First-principles data

tetragonal AuHfMoZr (space group P4mm) by PBEsol => room-temperature resistivity 25.0 micro-ohm cm
tetragonal AuBa4Ga (space group P4/mmm) by PBEsol => room-temperature resistivity 82.1 micro-ohm cm
hexagonal close-packed aluminium by r2SCAN => room-temperature resistivity 2.4 micro-ohm cm [measured: Al (fcc, Fm-3m): resistivity 2.82 μΩ cm (293 K)]
Ca2Ga3Ge (space group Cm) by r2SCAN => room-temperature resistivity 62.7 micro-ohm cm